tetragonal ScCsS$_2$ (I$\bar{4}$2d) by HSE06 -> computed energy band gap 4.0 eV
chalcopyrite copper indium sulfide (I$\bar{4}$2d) by DD-r2SCANH with spin-orbit coupling -> smallest vertical gap relative to the band gap E$_g$, both from DD-r2SCANH 0.00 eV
tetragonal CrPbCs$_2$Cl$_6$ (P4/mnc) by r2SCAN+U+rVV10 -> formation energy -1.8 eV per atom
Heusler MnRh$_2$Si by PBE -> V/N 13 Å^3/atom
cubic OsTaSb (F$\bar{4}$3m) by r2SCAN -> formation energy -0.3 eV per atom
orthorhombic MnNaKO$_2$ (Cccm) by PBEsol+DMFT at 600 K, paramagnetic -> maximum DMFT instantaneous local moment √⟨m_z²⟩ 4.79 Bohr magnetons, largest long-lived local moment of the paramagnet along a single axis from dynamical mean-field theory 4.8 Bohr magnetons, DMFT band gap in the paramagnetic phase 2.4 eV
rhombohedral MnCoO$_3$ (R$\bar{3}$), start: r²SCAN by G0W0@r2SCAN -> G₀W₀(r²SCAN) bandgap 1.17 eV, minimum spin-conserving direct band gap (r2SCAN+G0W0) 1.20 eV, spin splitting of the conduction band edge (r2SCAN+G0W0) 0.34 eV, quasiparticle spin splitting of the VB edge in r²SCAN-based G_0W_0 1.12 eV
cubic ZrMg$_4$Cu$_3$O$_{12}$ (Im$\bar{3}$) by r2SCAN -> mass density 4.77 g/cm^3, decomposition energy ΔE$_d$ (compound minus competing phases) 276 meV per atom, cohesive energy (E$_{coh}$) 4.63 eV per atom